Simulation summary

polar orthorhombic (Pca21) HfO2 with Sc on 12.5% of the cation sites and compensating vacancies on 3.12% of the O sites, clamped to the polar phase's (001) plane at -2% biaxial strain, in its own lowest orientation, one quasi-random Hf28Sc4O62 cell by HSE06 on r²SCAN+rVV10 geometries (remark: not checked against measurements) -> calculated VBM–CBM gap (counting any defect levels) 5.41 eV
wurtzite Al0.67Sc0.33N(0001) capacitor with short-circuited Pt(111) electrodes, 8 cation planes thick, ordered alloy with zigzag chains of the rarer cation, fcc Pt strained to fit the film, abrupt single-domain model, with Ga in place of all the outermost cations at its top interface by RPBE on r²SCAN+rVV10 geometries (remark: not checked against measurements; such voltages were far off in lab checks, mostly with the wrong sign) -> built-in voltage (ΦBn,top − ΦBn,bottom)/q at D = 0 -0.05 V
rhombohedral LaAlO3 (space group R-3c), Ru on La's site, with the pure elements as reservoirs by HSE06 (remark: a hybrid suits this metal reservoir poorly; not checked against measurements) -> formation energy in the -2 charge state with the Fermi level at the valence band maximum 15.96 eV, formation energy in the -3 charge state with the Fermi level at the valence band maximum 21.10 eV
oxygen vacancy near the a-HfO2/a-SiO2 interface, 0.6 Å into the amorphous HfO2 from interface 2, total charge 0, reaction: the O vacancy + H2 → 2 H on its cations by r²SCAN (remark: one path at one site in one model; only H's modes are counted, with one too many at the saddle; not checked against measurements) -> ZPE correction to the forward barrier (H) 0.009 eV, ZPE(TS) − ZPE(initial state), D isotope 0.007 eV, change in reverse barrier height due to zero-point energy, H case -0.001 eV, zero-point vibrational energy correction to the reverse activation barrier, deuterium isotope 0.000 eV, zero-point energy contribution to ΔE of reaction, with hydrogen 0.010 eV, zero-point energy contribution to ΔE of reaction, with deuterium 0.007 eV
elementary step Rh(C2H4)* + * → Rh* + C2H4* on Rh(100) by rev-vdW-DF2 (remark: an earlier saddle may be higher) -> dTS(Rh-C), breaking bond 3.19 Å, imaginary frequency of the transition state (magnitude, rigid slab) 94 1/cm, net atomic Bader charges summed over the adsorbate in the transition state -0.14 e, ΔE_ZPE‡ for the forward reaction -0.05 eV
niobium-doped cubic-phase SrTiO3 (Pm-3m) (Nb on 3.7% of Ti sites, 6.2×10²⁰ Nb atoms per cm³), periodically repeated neutral dopants, lattice constants fixed at the undoped r2SCAN values, no SOC by LAK on r²SCAN geometries (remark: the same calculation in HSE06 missed its lab check; forms that distort the whole host were lower) -> EF relative to the VB edge 2.650 eV, electron optical mass 0.733 m₀, unscreened free-carrier plasma energy 1.08 eV
Ru-Al compound Ru2Al3 (space group I4/mmm, No. 139), freestanding 0.65-nm-thick (110)-oriented thin film, thickness of 3 atomic planes by r²SCAN -> N(EF) 0.536 states/(eV atom)
amorphous SiO2 surface bearing 4.1 OH per square nanometer, etch step (*O)3SiF + HCl(g) + NH3(g) → (*O)2SiClF + *OH + NH3(g) (HCl breaking the Si-O back bond, with NH3 as the proton's relay), Si site with initial bond lengths Si-F 1.58 Å and Si-O 1.60, 1.61, 1.63 Å, breaking the 1.63 Å bond, 1.45 nm² cell by r²SCAN+rVV10 (remark: not checked against measurements; one patch of a glass that a learned potential made; one site of one small amorphous model; the reference surface relaxed to a lower form; the surface is metastable, as it has a lower form) -> ΔE (separated reactants → separated products) -0.70 eV, reaction energy from separated reactants to separated products at the most favorable site found -0.75 eV, energy of the adsorbed products relative to the separated reactants -1.68 eV, energy required to desorb the volatile reaction product 0.98 eV
uncovered (-111) face of HfO2 in the monoclinic phase, one impact of a neutral 25 eV C atom, 0 K slab, normal-incidence trajectory whose line lies 0.80 Å from O 1.2 Å under the top and 1.59 Å from Hf 1.2 Å under the top by r²SCAN molecular dynamics (remark: one trajectory, not a mean) -> maximum depth d_max of C below the topmost host atom (negative above it) 3.22 Å, minimum projectile–Hf separation during the impact 1.63 Å, minimum projectile–O separation during the impact 0.99 Å
ordered In0.5Ga0.5As, knocked-on indium atom, CuAu-ordered ZB, knock-on atom with 4 As neighbours, 144-atom box at 0 K, recoil direction [-0.52 -0.3 1], 24° off the nearest bond, undeflected path passing 1.1 Å from the As atom 2.4 Å ahead, single 17.2 eV recoil run by r²SCAN molecular dynamics -> potential energy relative to the perfect crystal at 835.49 fs 9.32 eV
amorphous oxide with a metal composition of In:Ga:Zn = 3:1:1, In atom (bonded to 6 O at 2.09 to 2.26 Å), undefected host, quenched structure no. 7 by r²SCAN with semicore states (remark: such values missed their lab check, which had only other elements; a learned potential made the glass) -> C_Q (e²qQ/h) of ¹¹⁵In -138 MHz
monoclinic ZrO2 (space group P21/c), Pt on Zr's site, net spin 1 μB at charge -3 and 0 μB at charge -4, in a metastable form at charge -3 by r²SCAN + one-dimensional multiphonon theory with HSE06 coupling (remark: it has rearranged away from the named sites; one charge is never the lowest (negative U); the host also self-traps holes; other routes probably dominate; such values missed their lab check badly, and real capture can be far faster) -> hole capture cross-section σp at 300 K via direct multiphonon emission, defect charge q = -4 before capture 1.4e-22 cm²